Computed values

Task: estimate the r²SCAN result for an O atom (bonded to 1 In, 1 Ga and 1 Zn; to 2 In, 1 Ga and 1 Zn without the defect; 3.76 Å from the defect) at an O vacancy (charge 0; the missing O was bonded to 3 In and 1 Ga; nearest metals In at 2.0 Å, Ga at 2.0 Å, In at 2.2 Å, In at 2.5 Å and Zn at 3.5 Å) in amorphous InGaZnO4 of low density (4.75 g/cm³) (remark: not checked against measurements; a learned potential made the glass; with the core hole its sign may differ).
Answer: initial-state ΔBE(O 1s) vs. the O mean in the defect-free film -0.19 eV and O 1s binding energy shift in the initial-state approximation, relative to the same atom without the defect 0.00 eV